Computed values

one Zn atom filling a monovacancy 2.3 Å beneath the Ru(10-11) surface; RPBE on rescaled rev-vdW-DF2 geometries (remark: the same calculation in rev-vdW-DF2 missed its lab check on pure metals); substitution energy (Zn taken from solid Zn, Ru returned to solid Ru) 0.68 eV; segregation energy (from the like site 4.4 Å deep, negative if this site is favored) 0.22 eV